With GGA-PBE, we obtain for U3N2Po2 (I4/mmm) a volume per atom of 23 Å3/atom.
With r²SCAN+rVV10, we obtain for ZnIn2SiP4 (I-42m) a ΔHf of -0.3 eV atom⁻¹.
Calculations on hexagonal KYPt2As2 (No. 194) with r²SCAN yield a volume per atom of 23 Å3/atom.
Calculations on tetragonal Sc2Co (No. 140) with r²SCAN yield a site magnetic moment (max.) of 0.87 Bohr magnetons, a magnetic polarization J of 0.00 T, an absolute DOS spin polarization at EF of 0.0 % and an energy gain of the FM state over the most stable alternative spin configuration of -17 meV per magnetic atom.
Calculations on monoclinic MgAlO(PO4) (No. 15) with r²SCAN yield a crystallographic density Dx of 3.32 g/cm^3, a signed distance to the hull of all other phases (positive above) of 35 meV atom⁻¹ and an E_coh of 5.78 eV atom⁻¹. Measurements on MgAlO(PO4) (α, monoclinic) find a density of 2.708 g/cm³ (298 K, calculated from X-ray cell).
With r²SCAN+rVV10, we obtain for scheelite-type AgTcO4 a ΔHf of -1.2 eV atom⁻¹.
Calculations on cubic TlAuCl6 (No. 216) with r²SCAN yield a calculated direct gap Eg^dir of 0.77 eV.
With r²SCAN+rVV10, we obtain for CsHgIn2Sb3 (P42/mmc) a magnetic moment per atom of 0.0 μ_B/atom.